When AlVO4 (F-43m) is calculated with PET-OMAD-S (machine-learned potential) (remark: without LO-TO splitting), the highest phonon wavenumber at q = 0 (without LO–TO splitting) is 1027 cm⁻¹.

We ran DFT (r2SCAN) on cubic SiB6 (remark: doubtful: the gap is so narrow that the bands may be crossed or inverted) and found that its theoretical E_g is 0.10 eV. When SiB6 (Pnnm) is measured, the band gap is 0.5 eV (approximate).

When CaInO2Br (C2/m) is calculated with MACE-MPA-0 (machine-learned potential), the compression modulus is 49 GPa.

We ran HSEsol on La2Au (R-3m) (on the lattice of La2Rh) and found that its theoretical E_g is 0.00 eV.

We ran DFT (r2SCAN) on Ir2CuZn (No. 99) and found that its density of states within about 0.2 eV of the Fermi energy is 0.685 states/eV per atom and its average v_F is 3.765 10⁵ m/s.

When ordered W0.5Mo0.5O3 (No. 160) is calculated with mBEEF, the volume per atom is 14.2 A^3/atom.

When LaNiIn3 (No. 119) is calculated with hybrid DFT (HSE06) (remark: without LO-TO splitting), the highest phonon wavenumber at q = 0 (without LO–TO splitting) is 190 cm⁻¹.

We ran optB88-vdW on MgZn2S3 (P63mc) (remark: doubtful: it includes the strain energy of another functional's geometry) and found that its ΔH_f is -1.18 eV/atom.

We ran N12-SX on NaFeS3 (R-3) (+2% biaxial strain in the (0001) plane, other dimensions held) and found that its theoretical E_g is 0.00 eV.

When Li3Te2 (P4mm) is calculated with DFT (PBEsol), the volume per atom is 23.3 A^3/atom.

When Sn7Se4Te3 (No. 160) is calculated with MACE-MPA-0 (machine-learned potential), the volume per atom is 29.7 A^3/atom.

We ran r²SCAN50 on B5N2P2As (No. 119) and found that its theoretical minimum direct energy gap is 3.479 eV.

When Ba3Hf2O7 (No. 139) is calculated with hybrid DFT (HSE06), the theoretical E_g is 5.12 eV.

When InB3Sb4 (No. 8) is calculated with DFT (r2SCAN), the density is 6.030 g/cm3, the ⟨d_NN⟩ is 2.344 Å, the a-axis length is 13.10 Å, the unit-cell parameter b is 3.890 Å, the lattice parameter c is 6.950 Å and the lattice angle β of the conventional cell is 99.36 deg.

When RbAuS (No. 63) (in the KAuS lattice) is calculated with DFT (r2SCAN), the frequency of the lowest Γ-point optical mode (negative values denote imaginary frequencies) is 39.92 cm⁻¹.

We ran rSCAN on GaAlN2 (P3m1) and found that its volume per atom is 10.9 A^3/atom.